Calculated properties

We ran r²SCAN on substitutional germanium on the indium site (10-fold site) in NiIn5 (I4/mcm) (1 out of 20) and found that its unit-cell parameter a is 6.989 Å, its cell parameter along the c axis is 10.77 Å, its mean distance between the dopant and its 10 nearest neighbours is 2.920 Å and its volume change per atom is -1.060 %.